intermetallic HfTaIr (No. 59) was studied in DFT-r2SCAN, where its width of the hyperbolic region equals 0.00 eV and its average interband ε₂ between 800 and 2500 nm equals 47.
Within DFT-r2SCAN, intermetallic VNi9Ga2 (No. 123) is found to have a width of the hyperbolic region of 0.00 eV and an average interband ε₂ between 800 and 2500 nm of 67.
intermetallic Mg2Pt2In (No. 71) was studied in DFT-r2SCAN, where its width of the hyperbolic region equals 0.31 eV and its average interband ε₂ between 800 and 2500 nm equals 18.
Within DFT-r2SCAN, La3Ni7Ru2 (R-3m) is found to have a width of the hyperbolic region of 0.00 eV and an average interband ε₂ between 800 and 2500 nm of 60.